| crystal | system | theory | remark | defect level (+1/0) above E_V of a-In₂O₃ [eV] |
|---|---|---|---|---|
| Al on In's site with added F near the interface of amorphous HfO2 on amorphous In2O3 | 6.7 Å into the amorphous In2O3 from interface 1 | r2SCAN | one site in one model; a metastable level in HSE06; the glass itself may hold the carrier; includes a wider rearrangement of the stack; involves a charge at which the stack's own anions bond to each other; the same calculation in HSE06 missed its lab check | 1.12 |